DFT results

Q: What does r2SCAN give for wurtzite AlN with Ca on 18.8% of the cation sites and compensating vacancies on 6.25% of the N sites (stress-free, one quasi-random Al39Ca9N45 cell) (remark: not checked against measurements)?
A: The lattice constant a is 3.240 Å and the cell length c is 5.000 Å.

Task: estimate the r2SCAN result for the non-dissociated 60° dislocation in zinc(II) sulfide (ZnS) (No. 216) (Burgers vector b = 1/2⟨110⟩, ξ = ⟨110⟩, glide on (111), lowest-energy core configuration among those tried, dipole supercell, d_core–core = 18 Å) (remark: not checked against measurements; a split core, whose energy depends on the cell).
Answer: mean line energy of the S and Zn cores, including core and elastic contributions 0.953 eV/Å

Task: estimate the r2SCAN+rVV10 result for the reaction Si-C + H2O → Si-OH + H-C of one molecule with one Si-C bond in hydrogenated amorphous silicon carbon nitride (SiCN:H) with 21 at.% H (model composition Si46N32C26H28) (at one 2.08 Å bond picked as typical, with the attacked Si bonded to 1 H, 1 N and 2 C, and the leaving C to 1 H and 3 Si at angles of 93°, 120° and 138° to the bond, with the molecule beside it, before it reacts) (remark: the glass is a bond-switching model).
Answer: Bader charge on Si at the site of attack 2.66 e, net Bader charge on the departing C -1.91 e, AIM charge on the oxygen atom from the reactant molecule -1.30 e and Bader charge q(H) of the transferred atom 0.62 e

Task: estimate the HSE06 result for C on O's site next to a vacancy of O in monoclinic HfO2 (P21/c) (charge +1, spin 1/2, on the O site with 4 Hf at a mean 2.20 Å and the O site with 3 Hf at a mean 2.08 Å, about C1 symmetry, nucleus: O with 4 Hf at 2.13 to 2.31 Å, 2.65 Å from the atom with the most spin) (remark: this charge is never the stable one).
Answer: ¹⁷O principal hyperfine coupling constant (smallest in magnitude) -20.0 MHz, ¹⁷O HFC principal value Aii (second largest in magnitude) -20.4 MHz, oxygen-17 hyperfine interaction tensor eigenvalue farthest from zero -52.5 MHz and core spin-polarisation contribution to A_iso(¹⁷O) 8.64 MHz

Task: estimate the PBE0-D3(BJ)/SMD//B3LYP-D4 result for neutral aqueous hydrolysis of SiH2F–GeH3 (a cluster mimicking SiGe) at the Si–Ge bond (in neat water with 3 additional explicit waters, associative route) (remark: this method missed its lab check; in ωB97M-V/SMD it lies below a neighboring minimum, so is no barrier from that side).
Answer: ΔG‡(TS1) relative to separated reactants (Si–O formation + 2 H transfers, 25 °C) 59.8 kJ mol⁻¹

Q: What does r2SCAN+rVV10 give for a gain peak (mostly the Ge-H stretch of GeH bonded to Ge and two Si) in the infrared difference spectrum (after less before, reacting groups only, field normal to the surface, 20 cm-1 line width) of the step SbH3(g) → SbH2* + H* (at the two atoms of one dimer (bare Ge and bare Ge)) on otherwise H-terminated Si(001)-2×1 (supercell cross-section 2.4 nm²) (remark: not checked against measurements; this method's intensities are noisy on Si and Ge, and weak ones by twofold or more; the product may have lower forms)?
A: The IR intensity gained per cell (single-line equivalent at equal height) is 21 km/mol.

Q: What does transition-state theory on r2SCAN+rVV10 give for the reaction OH* + PhSH → SPh* + H2O (PhSH = benzenethiol) on amorphous Al2O3 with 7.2 OH per nm² (1.11 nm² cell, gas at 10 Pa) (remark: this method missed its lab check on sticking probabilities; a lower path may exist; one patch of a glass that a learned potential made; the slab has a lower form)?
A: The activation energy of the reaction from the adsorbed state, from the local Arrhenius slope at 250 °C is 0.78 eV, the log10 of the attempt frequency for reaction from the adsorbed state in s⁻¹ at 250 °C is 11.2, the decadic logarithm of the rate coefficient in s⁻¹ for reaction out of the adsorbed state at 250 °C is 3.7, the common logarithm of the rate coefficient for the reverse process (per second) at 250 °C is 11.2 and the log10 of the reaction probability per surface collision at 250 °C is -4.7.

Q: What does r2SCAN give for the (323) twin boundary of C11b-structured MoSi2?
A: The shortest Mo-Mo contact is 2.72 Å, the closest Mo-Si approach is 2.46 Å and the shortest Si-Si contact is 2.41 Å.

Task: estimate the r2SCAN+rVV10 result for HfO2:Al (Pca2₁, 6.25% cation-site substitution, 1.56% of O sites vacant for charge balance) ((001) layer biaxially strained by 0%, one Hf30Al2O63 quasirandom cell, no configurational averaging).
Answer: effective coordination number of Al 5.0, average length of bonds to Al 1.904 Å, effective coordination number of Hf 6.6, average length of bonds to Hf 2.123 Å, effective coordination number of O 3.3 and average length of bonds to O 2.107 Å

Q: What does B2GP-PLYP-D3(BJ)//ωB97X-D3(BJ) give for the gas-phase dissociative ionization e⁻ + Ru(CO)3(PMe3) → Ru(CO)2(PMe3) + CO⁺ + 2 e⁻ (remark: not checked against measurements)?
A: The thermodynamic threshold energy at 0 K is 16.04 eV.

Task: estimate the HSE06 + Boltzmann transport with a constant mean free path result for α-Zr (P63/mmc) (r2SCAN structure) (remark: the same calculation in r2SCAN missed its lab check).
Answer: apparent charge-carrier density from the modulus of the mean Hall constant at 295 K 4.08 ×10²² cm⁻³ and Hall-effect mobility at 295 K per nm of carrier mean free path 0.999 cm²/Vs

Q: What does PBEsol ΔSCF on r2SCAN+rVV10 geometries give for a Co atom (bonded to N and 3 C) of gaseous tricarbonyl(nitrosyl)cobalt (Co(CO)3(NO)) (free molecule) (remark: its calibration, in a metal, may not carry over; less sure for a transition metal in a compound)?
A: The Co 2p3/2 core-electron binding energy (CEBE) relative to vacuum after calibration to a single measured line is 787.69 eV.